DFT results

Within LAK on r2SCAN geometries, an O atom (bonded to 2 Ga and 1 Zn; 3.23 Å from the defect) at interstitial H (charge +1; as a hydroxyl; nearest metals Zn at 2.4 Å, Ga at 2.5 Å, Ga at 2.8 Å, Ga at 2.8 Å and Ga at 2.9 Å) in amorphous Ga-Zn-O with Ga:Zn = 2:1 (remark: such values missed their lab check; a learned potential made the glass; includes a lasting rearrangement of the glass) is found to have a quadrupole coupling C_Q of ¹⁷O of 4.64 MHz.